Computed values

According to RPBE//PBE0-D3(BJ), the gas-phase reaction CuI → Cu + I (remark: not checked against measurements) has a reaction enthalpy ΔrH at T = 298 K of 247.6 kJ/mol. According to CCSD(T)//PBE0-D3(BJ), the gas-phase reaction Ga(NMe2) → GaH + MeN=CH2 (remark: not checked against measurements) has a reaction enthalpy ΔHr at T = 298 K of 173.8 kJ/mol. According to r2SCAN-D4//PBE0-D3(BJ), the gas-phase reaction CH3CH(CH3)CH3 → CH3C(CH3)CH3 + H (remark: not checked against measurements) has a reaction enthalpy ΔrH at T = 298 K of 374.7 kJ/mol. According to ωB97M-V//ωB97X-D3(BJ), the bimolecular gas-phase addition step HI + WO2Cl2 → WO(OH)Cl2I (remark: not checked against measurements) has an enthalpy change of the reaction at 298 K of -26.8 kJ/mol, a Gibbs free energy of reaction at 100 °C and 1 bar of 23.7 kJ/mol, a Gibbs free energy of reaction at 200 °C and 1 bar of 37.6 kJ/mol, a Gibbs free energy of reaction at 300 °C and 1 bar of 51.3 kJ/mol and a Gibbs free energy of reaction at 400 °C and 1 bar of 64.9 kJ/mol. According to ωB97M-V//ωB97X-D3(BJ), the gas-phase reaction HCl + SiH(OSiH3)3 → H2 + SiCl(OSiH3)3 (second reactant: a molecular model of a hydride; surface modeled: silica) (remark: not checked against measurements) has an enthalpy change of the reaction at 298 K of -93.1 kJ/mol, a Gibbs free energy of reaction at 100 °C and 1 bar of -90.6 kJ/mol, a Gibbs free energy of reaction at 200 °C and 1 bar of -89.6 kJ/mol, a Gibbs free energy of reaction at 300 °C and 1 bar of -88.8 kJ/mol and a Gibbs free energy of reaction at 400 °C and 1 bar of -88.0 kJ/mol. At the r2SCAN+rVV10//PBE0-D3(BJ) level, the gas-phase reaction SiHCl3 → SiHCl2 + Cl (remark: not checked against measurements) shows a reaction enthalpy ΔrH at T = 298 K of 450.6 kJ/mol. According to PBE0-D3(BJ), the gas-phase reaction SiH3(NiPr2) → SiH(NiPr2) + H2 has a reaction enthalpy ΔHr at T = 298 K of 154.2 kJ/mol and a molar reaction entropy Δ_rS_m at 298 K and 1 bar of 105 J/(mol K). According to r2SCAN-D4//ωB97X-D3(BJ), the metathesis reaction MoO2F2 + SiH2Cl2 → MoH(O)2F + SiHCl2F in the gas phase (remark: not checked against measurements) has an enthalpy change of the reaction at 298 K of -6.9 kJ/mol. According to CCSD(T)//PBE0-D3(BJ), the gas-phase reaction CH3CH(CH3)NCHCHNH → CH3CHCH2 + NHCHCHNH (remark: not checked against measurements) has a reaction enthalpy ΔrH at T = 298 K of 92.0 kJ/mol. At the r2SCAN-D4//ωB97X-D3(BJ) level, the gas-phase abstraction Ir(MeCp)(chd) + OH → Ir(cyclo[CH2CHCHCHCHCH])(MeCp) + H2O (chd: 1,3-cyclohexadiene) (remark: the same calculation in ωB97M-V missed its lab check on transition metals' reaction enthalpies) shows an enthalpy change of the reaction at 298 K of -125.9 kJ/mol. At the ωB97M-V//PBE0-D3(BJ) level, the gas-phase reaction IrCp(CO)2 + NH3 → Ir(NH2)(CO)2 + CpH (remark: not checked against measurements) shows a reaction enthalpy ΔHr at T = 298 K of 164.7 kJ/mol, a Gibbs energy change on reaction at 298 K and 1 bar of 158 kJ/mol, a Gibbs energy change on reaction at 500 K and 1 bar of 152 kJ/mol and a Gibbs energy change on reaction at 700 K and 1 bar of 146 kJ/mol. According to ωB97M(2)//PBE0-D3(BJ), the gas-phase reaction BMe3 + NH3 → BMe2(NH2) + CH4 (remark: not checked against measurements) has a reaction enthalpy ΔHr at T = 298 K of -129.2 kJ/mol. At the rev-vdW-DF2//PBE0-D3(BJ) level, the gas-phase reaction SiH3N(C(CH3)(NCH(CH3)2))(CH(CH3)2) → CH3CH(CH3)NC(CH3)NC(CH3)CH3 + SiH4 (remark: not checked against measurements) shows a reaction enthalpy ΔrH at T = 298 K of 117.3 kJ/mol. At the CCSD(T)//PBE0-D3(BJ) level, the gas-phase reaction Si(OMe)3(OEt) → SiH(OMe)3 + MeCHO (remark: not checked against measurements) shows a reaction enthalpy ΔHr at T = 298 K of 185.9 kJ/mol. According to ωB97M-V//PBE0-D3(BJ), the gas-phase reaction Zn(C2H5)F → Zn(C2H5) + F (remark: not checked against measurements) has a reaction enthalpy ΔrH at T = 298 K of 532.9 kJ/mol. According to r2SCAN+rVV10//PBE0-D3(BJ), the gas-phase reaction CF4 → CF3 + F has a reaction enthalpy ΔrH at T = 298 K of 528.7 kJ/mol.